First-principles data

When the (110) surface of TiW2CrN2 (P4mm) (6.3 Å film) is calculated with DFT-r2SCAN, the ⟨d_NN⟩ is 2.042 Å, the height difference between the highest and lowest nuclei in the film is 4.543 Å and the closest atom–atom distance is 1.954 Å. We ran DFT-r2SCAN on RhAsP (P21/c) and found that its hole eff. mass (directional harmonic avg.) is 0.258 mₑ.